{"compound": "Ca3W2N6", "system": "(101) film, about 8 Å thick (on the ordered crystal's own axes), with As for the outermost N", "method": "HISS", "computed band gap [eV]": 1.4}
{"compound": "SrCa3Rh", "space_group": "P-1", "system": "(001) surface, 21.1 Å film", "method": "HSE06", "computed band gap [eV]": 0.0}